In2O3 (indium(III) oxide) (Ia-3) (bixbyite-type structure, in shear on (011) along [100], other stresses relaxed) was studied in DFT-r2SCAN, where its strain normal to the plane (at 21% shear strain) equals 0.9 %, its strain normal to the plane (at 22.8% shear strain) equals 1.3 %, its strain normal to the plane (at 24.5% shear strain) equals 2.1 % and its strain normal to the plane (at 28% shear strain) equals 4.5 %.
Within DFT-r2SCAN, CoSi (cobalt monosilicide) (P213) (B20 structure, in shear on (001) along [100], other stresses relaxed) is found to have a strain normal to the plane (at 18.6% shear strain) of 1.3 %, a strain normal to the plane (at 19.2% shear strain) of 1.2 %, a strain normal to the plane (at 20.1% shear strain) of 1.2 % and a strain normal to the plane (at 21% shear strain) of 0.8 %.